Simulation summary

formula  case  method  remark  result
free pair of neutral lutetium and mercury atoms  ΔE = E_pair − ΣE_atom, lowest electronic state identified  scalar-relativistic MP2  not checked against measurements  interaction energy (2.6 Å apart) 0.016 eV; interaction energy (2.8 Å apart) -0.158 eV
free pair of neutral technetium and rhenium atoms  ΔE = E_pair − ΣE_atom, lowest electronic state identified  scalar-relativistic LDA  not checked against measurements  interaction energy (0.8 Å apart) 634.8 eV; interaction energy (0.9 Å apart) 370.7 eV; interaction energy (1 Å apart) 218.0 eV